DFT results

amorphous ZrO2, reaction Zr-O + H2O → Zr-OH + H-O of one molecule with one Zr-O bond, at one 2.02 Å bond picked as typical, with the attacked Zr bonded to 7 O, and the leaving O to 3 Zr at angles of 107° and 145° to the bond
functional: transition-state theory on r2SCAN+rVV10
remark: not checked against measurements; a learned potential made the glass; other bonds change too; the search is unsure in glasses with a metal; rough, as the saddle's unstable mode wasn't resolved; the attacked bond doesn't fully break; no tunnelling or back reaction
log10 of the number of reactions per bond per second at 400 °C when equilibrated with the gas at 1 bar: -5.8
log10 of the number of reactions per bond per second at 900 °C when equilibrated with the gas at 1 bar: -1.3

Al$_{2}$O$_{3}$ in the amorphous state, reaction Al-O + CH3OH → Al-OCH3 + H-O of one molecule with one Al-O bond, for a single typical 1.91 Å bond, target Al 5-fold coordinated by O, leaving O 4-fold by Al at 91°, 92° and 156° to the bond
functional: transition-state theory on r2SCAN+rVV10
remark: not checked against measurements; a learned potential made the glass; other bonds change too; may be several orders of magnitude too high; the search is unsure in glasses with a metal; the attacked bond doesn't fully break; includes a lasting rearrangement of the glass; no tunnelling or back reaction
log10 of the number of reactions per bond per second at 25 °C when equilibrated with the gas at 1 bar: -69.3

amorphous Si:H at 10 at.% H concentration (cell composition H$_{12}$Si$_{108}$), reaction Si-Si + NH3 → Si-NH2 + H-Si of one molecule with one Si-Si bond, representative site, bond length 2.36 Å, first shell of attacked Si: 4 Si, first shell of leaving Si: 4 Si at 88°, 102°, 111° to the bond
functional: transition-state theory on r2SCAN+rVV10
remark: not checked against measurements; a learned potential made the glass; other bonds change too; some cells of the glass have a lower form; a higher saddle may lie on the way; no tunnelling or back reaction
log10 of the number of reactions per bond per second at 400 °C when equilibrated with the gas at 1 bar: -19.1
log10 of the number of reactions per bond per second at 900 °C when equilibrated with the gas at 1 bar: -8.6

CaMgSi$_{2}$O$_{6}$ in the amorphous state, reaction Mg-O + H2O → Mg-OH + H-O of one molecule with one Mg-O bond, at one 2.01 Å bond picked as typical, with the attacked Mg bonded to 6 O, and the leaving O to 1 Si, 2 Mg and 1 Ca at angles of 100°, 110° and 126° to the bond
functional: transition-state theory on r2SCAN+rVV10
remark: not checked against measurements; a learned potential made the glass; other bonds change too; the search is unsure in glasses with a metal; the attacked bond doesn't fully break; no tunnelling or back reaction
log10 of the number of reactions per bond per second at 400 °C when equilibrated with the gas at 1 bar: -3.7
log10 of the number of reactions per bond per second at 900 °C when equilibrated with the gas at 1 bar: -0.1

BPSG oxide with atomic ratios B/Si = 3/14 and P/Si = 2/14 (simulation cell Si$_{28}$B$_{6}$P$_{4}$O$_{75}$), reaction P=O + NH3 → P(NH2)-OH of one molecule with one P=O bond, at one representative 1.45 Å bond, attacked P with P–O bond lengths of 1.45, 1.57, 1.57 and 1.60 Å, double-bonded O bound to 1 P
functional: transition-state theory on r2SCAN+rVV10
remark: not checked against measurements; the glass is a bond-switching model; other bonds change too; no tunnelling or back reaction
log10 of the number of reactions per bond per second at 400 °C when equilibrated with the gas at 1 bar: -6.2
log10 of the number of reactions per bond per second at 900 °C when equilibrated with the gas at 1 bar: -1.4